Formula	Case	Theory	Remark	Anisotropic ¹⁹³Ir hyperfine constant b (A∥ = a + 2b) [MHz]
α-aluminum oxide	Ir substitutional on Al (Ir_Al), charge -1, spin 1/2, about C1 symmetry, nucleus: Ir with 6 O at 2.04 to 2.27 Å, part of the defect and with the most spin	DD-PBE0 on HSE06 geometries	transition-metal guests' couplings missed their lab check; the orbital term is left out, and may be large; the isotropic part lacks core polarization	20.7